Calculated properties

Task: estimate the r²SCAN result for GeC (#166) ((0001)-plane biaxial strain: -1%).
Answer: lowest zone-center optical phonon frequency (negative if imaginary) 141.3 cm^-1, directionally averaged lattice thermal conductivity κL at 300 K 164.6 W/(m K), κ_lat ⊥ c at 300 K 176.1 W/(m K), c-axis lattice thermal conductivity at 300 K 141.6 W/(m K) and κl,avg (300 K, no isotope scattering) 263.1 W/(m K)

Task: estimate the PBEsol result for SrReGe (#129).
Answer: lowest zone-center optical phonon frequency (negative if imaginary) -101.6 cm^-1

Task: estimate the PBEsol result for FrRhF6 (#148).
Answer: lowest zone-center optical phonon frequency (negative if imaginary) 42.94 cm^-1

Task: estimate the r²SCAN result for TiCo7 (#225) (remark: doubtful).
Answer: lowest zone-center optical phonon frequency (negative if imaginary) 133.1 cm^-1

Q: What does r²SCAN give for In2GaSb3 (#156)?
A: The lowest zone-center optical phonon frequency (negative if imaginary) is 24.54 cm^-1.

Q: What does r²SCAN give for VSi (#62) (constrained to the TiSi lattice)?
A: The lowest zone-center optical phonon frequency (negative if imaginary) is 133.0 cm^-1.

Q: What does HSE06 give for Ta2CrFe (#225) ((001)-plane biaxial strain: +2%)?
A: The lowest zone-center optical phonon frequency (negative if imaginary) is 157.2 cm^-1.

Task: estimate the EAM (force field) result for TaPdCu4 (#216).
Answer: lowest zone-center optical phonon frequency (negative if imaginary) 53.79 cm^-1

Q: What does rVV10 give for Ga2AlB2N5 (#44) (at a pressure of 4 GPa)?
A: The lowest zone-center optical phonon frequency (negative if imaginary) is 152.4 cm^-1.

Q: What does r²SCAN give for V2S3 (R-3c) (at 4 GPa)?
A: The lowest zone-center optical phonon frequency (negative if imaginary) is 127.1 cm^-1.

Q: What does r²SCAN+D3(BJ)-ATM give for CaTiF6 (#225) (+2% uniaxial strain parallel to [110])?
A: The lowest zone-center optical phonon frequency (negative if imaginary) is -27.84 cm^-1, the average high-frequency dielectric constant is 2.052 and the n∞ (orientational average) is 1.432.

Task: estimate the PBEsol result for Cu3PSe4 (#215).
Answer: lowest zone-center optical phonon frequency (negative if imaginary) 58.15 cm^-1

Q: What does PBEsol give for Nb2C (P-3m1) (+1.6% biaxial strain in the (10-10) plane)?
A: The lowest zone-center optical phonon frequency (negative if imaginary) is 155.7 cm^-1.

Task: estimate the vdW-DF2 result for LaIrGa5 (#123).
Answer: lowest zone-center optical phonon frequency (negative if imaginary) 56.97 cm^-1

Task: estimate the r²SCAN result for Ti2GaGe3 (#38) ((001)-plane biaxial strain: +0.8%).
Answer: lowest zone-center optical phonon frequency (negative if imaginary) 100.8 cm^-1

Task: estimate the PET-OMat-S (machine-learned potential) result for NbMnRuIr (#216) ((111)-plane biaxial strain: -0.5%).
Answer: lowest zone-center optical phonon frequency (negative if imaginary) 159.8 cm^-1

Q: What does PBEsol give for Cd4Zn3S6Se (#160) (at a pressure of 4 GPa)?
A: The lowest zone-center optical phonon frequency (negative if imaginary) is 21.19 cm^-1.

Q: What does PBEsol give for AgZnVO4 (#82) ((100)-plane biaxial strain: -0.8%)?
A: The lowest zone-center optical phonon frequency (negative if imaginary) is 58.42 cm^-1.

Q: What does MACE-MPA-0 (machine-learned potential) give for LiLa2O3H (Immm)?
A: The lowest zone-center optical phonon frequency (negative if imaginary) is 83.06 cm^-1.

Task: estimate the r²SCAN result for CsAuCdTe2 (#67).
Answer: lowest zone-center optical phonon frequency (negative if imaginary) 17.17 cm^-1

Task: estimate the HISS result for V2GaC (#194).
Answer: lowest zone-center optical phonon frequency (negative if imaginary) 105.0 cm^-1

Q: What does r²SCAN give for In4Al3Sb3As4 (#160)?
A: The lowest zone-center optical phonon frequency (negative if imaginary) is 25.52 cm^-1.

Q: What does HSE06 give for dhcp Pd (P63/mmc) (+1.6% uniaxial strain along [11-20])?
A: The lowest zone-center optical phonon frequency (negative if imaginary) is 32.31 cm^-1.

Q: What does r²SCAN give for beta-Al2TiO5 (#63) (ε = +2% along [001], all other strain components zero)?
A: The lowest zone-center optical phonon frequency (negative if imaginary) is 137.7 cm^-1, the average high-frequency dielectric constant is 3.859 and the n∞ (orientational average) is 1.964.
As measured, unstrained Al2TiO5 (Cmcm) has a refractive index of 2.06 (at 589 nm, greatest principal value).

Task: estimate the PBEsol result for Hf2Mn3Fe (#166) (-1% uniaxial strain parallel to [0001]).
Answer: lowest zone-center optical phonon frequency (negative if imaginary) 139.9 cm^-1

Task: estimate the r²SCAN result for CaCuTeF (#129) ((001)-plane biaxial strain: +0.75%).
Answer: lowest zone-center optical phonon frequency (negative if imaginary) 28.49 cm^-1

Q: What does BLYP give for Pt2Si (I4/mmm) (+1.2% biaxial strain in the (100) plane)?
A: The lowest zone-center optical phonon frequency (negative if imaginary) is 98.84 cm^-1.

Task: estimate the PBEsol result for CaO2 (#15).
Answer: lowest zone-center optical phonon frequency (negative if imaginary) 165.4 cm^-1, average high-frequency dielectric constant 3.484 and n∞ (orientational average) 1.867
In experiments on CaO2 (tetragonal, I4/mmm), the refractive index is 1.895 (at 589 nm).

Q: What does HSE06 give for Ti2Cu2Si2AsP (P4mm)?
A: The lowest zone-center optical phonon frequency (negative if imaginary) is 106.6 cm^-1.

Task: estimate the PET-MAD-S 1.6 (machine-learned potential) result for Ga5AgS8 (#216).
Answer: lowest zone-center optical phonon frequency (negative if imaginary) 46.18 cm^-1

Task: estimate the PET-OMat-S (machine-learned potential) result for Zr8Co2NiPt (#89).
Answer: lowest zone-center optical phonon frequency (negative if imaginary) 82.11 cm^-1

Task: estimate the SevenNet-l3i5 (machine-learned potential) result for Sn2Ge2S3Se (#8) (remark: doubtful: it relaxed to a cell whose proportions differ from the given one's by over 8%).
Answer: lowest zone-center optical phonon frequency (negative if imaginary) 51.97 cm^-1